{"compound": "Sr2PN3", "space_group": "Cmce", "method": "r2SCAN shifted to the HSE06 gap", "photon energy at which the direct absorption coefficient reaches 1 μm⁻¹ [eV]": 3.72, "calculated absorption onset relative to the band gap [eV]": 0.33, "photon energy at which the direct absorption coefficient reaches 10 μm⁻¹ [eV]": 4.16, "α_dir(589 nm) [per μm]": 0.00, "ideal solar cell efficiency for a 0.5 μm thick absorber with direct absorption only [%]": 0.5}
{"compound": "gadolinium yttrium oxide Gd3Y5O12", "space_group": "P1", "method": "r2SCAN shifted to the HSE06 gap", "photon energy at which the direct absorption coefficient reaches 1 μm⁻¹ [eV]": 5.52, "calculated absorption onset relative to the band gap [eV]": 0.12, "photon energy at which the direct absorption coefficient reaches 10 μm⁻¹ [eV]": 6.27, "α_dir(589 nm) [per μm]": 0.00, "ideal solar cell efficiency for a 0.5 μm thick absorber with direct absorption only [%]": 0.0}
{"compound": "C18H16ClN3O2", "space_group": "P-1", "method": "r2SCAN+rVV10 shifted to the HSE06 gap", "photon energy at which the direct absorption coefficient reaches 1 μm⁻¹ [eV]": 3.93, "calculated absorption onset relative to the band gap [eV]": 0.06, "photon energy at which the direct absorption coefficient reaches 10 μm⁻¹ [eV]": 4.15, "α_dir(589 nm) [per μm]": 0.00, "ideal solar cell efficiency for a 0.5 μm thick absorber with direct absorption only [%]": 0.1}
{"compound": "sodium carbide", "space_group": "Immm", "method": "r2SCAN shifted to the HSE06 gap", "photon energy at which the direct absorption coefficient reaches 1 μm⁻¹ [eV]": 5.05, "calculated absorption onset relative to the band gap [eV]": 0.26, "photon energy at which the direct absorption coefficient reaches 10 μm⁻¹ [eV]": 6.19, "α_dir(589 nm) [per μm]": 0.00, "ideal solar cell efficiency for a 0.5 μm thick absorber with direct absorption only [%]": 0.0}
{"compound": "Sr2SiSe4", "space_group": "Ama2", "method": "r2SCAN+rVV10 shifted to the HSE06 gap", "photon energy at which the direct absorption coefficient reaches 1 μm⁻¹ [eV]": 3.95, "calculated absorption onset relative to the band gap [eV]": 0.52, "photon energy at which the direct absorption coefficient reaches 10 μm⁻¹ [eV]": 4.11, "α_dir(589 nm) [per μm]": 0.00, "ideal solar cell efficiency for a 0.5 μm thick absorber with direct absorption only [%]": 0.1}
{"compound": "Na3H2At", "space_group": "I4/mmm", "method": "r2SCAN shifted to the HSE06 gap + spin-orbit coupling", "photon energy at which the direct absorption coefficient reaches 1 μm⁻¹ [eV]": 4.07, "calculated absorption onset relative to the band gap [eV]": 0.31, "photon energy at which the direct absorption coefficient reaches 10 μm⁻¹ [eV]": 4.20, "α_dir(589 nm) [per μm]": 0.00, "ideal solar cell efficiency for a 0.5 μm thick absorber with direct absorption only [%]": 0.0}
{"compound": "MgH4C4O6", "space_group": "C2/c", "method": "r2SCAN shifted to the HSE06 gap", "photon energy at which the direct absorption coefficient reaches 1 μm⁻¹ [eV]": 6.07, "calculated absorption onset relative to the band gap [eV]": 0.03, "photon energy at which the direct absorption coefficient reaches 10 μm⁻¹ [eV]": 6.38, "α_dir(589 nm) [per μm]": 0.00, "ideal solar cell efficiency for a 0.5 μm thick absorber with direct absorption only [%]": 0.0}
{"compound": "CsCu2BrCl2", "space_group": "P2_1/m", "method": "r2SCAN+rVV10 shifted to the HSE06 gap", "photon energy at which the direct absorption coefficient reaches 1 μm⁻¹ [eV]": 3.77, "calculated absorption onset relative to the band gap [eV]": 0.35, "photon energy at which the direct absorption coefficient reaches 10 μm⁻¹ [eV]": 5.38, "α_dir(589 nm) [per μm]": 0.00, "ideal solar cell efficiency for a 0.5 μm thick absorber with direct absorption only [%]": 0.7}
{"compound": "Ba2Y3Si2O8F5", "space_group": "Pba2", "method": "r2SCAN shifted to the HSE06 gap", "photon energy at which the direct absorption coefficient reaches 1 μm⁻¹ [eV]": 7.40, "calculated absorption onset relative to the band gap [eV]": 0.70, "photon energy at which the direct absorption coefficient reaches 10 μm⁻¹ [eV]": 7.75, "α_dir(589 nm) [per μm]": 0.00, "ideal solar cell efficiency for a 0.5 μm thick absorber with direct absorption only [%]": 0.0}
{"compound": "lithium promethium scandium sulfide Li3PmSc2S6", "space_group": "C2/m", "method": "r2SCAN shifted to the HSE06 gap", "remark": "4f levels left out", "photon energy at which the direct absorption coefficient reaches 1 μm⁻¹ [eV]": 3.50, "calculated absorption onset relative to the band gap [eV]": 0.89, "photon energy at which the direct absorption coefficient reaches 10 μm⁻¹ [eV]": 3.69, "α_dir(589 nm) [per μm]": 0.00, "ideal solar cell efficiency for a 0.5 μm thick absorber with direct absorption only [%]": 1.2}
{"compound": "BiScGeO5", "space_group": "C2/c", "method": "r2SCAN shifted to the HSE06 gap", "photon energy at which the direct absorption coefficient reaches 1 μm⁻¹ [eV]": 4.10, "calculated absorption onset relative to the band gap [eV]": 0.35, "photon energy at which the direct absorption coefficient reaches 10 μm⁻¹ [eV]": 4.51, "α_dir(589 nm) [per μm]": 0.00, "ideal solar cell efficiency for a 0.5 μm thick absorber with direct absorption only [%]": 0.1}
{"compound": "cesium protactinium rhenium oxide Cs2Pa3ReO12", "space_group": "R-3m", "method": "r2SCAN shifted to the HSE06 gap + spin-orbit coupling", "photon energy at which the direct absorption coefficient reaches 1 μm⁻¹ [eV]": 3.11, "calculated absorption onset relative to the band gap [eV]": 0.07, "photon energy at which the direct absorption coefficient reaches 10 μm⁻¹ [eV]": 3.86, "α_dir(589 nm) [per μm]": 0.00, "ideal solar cell efficiency for a 0.5 μm thick absorber with direct absorption only [%]": 3.2}